1. Cd4S3Se (No. 6), sheared by +4.5% between the [100] and [001] axes: TASK calculated band gap 2.38 eV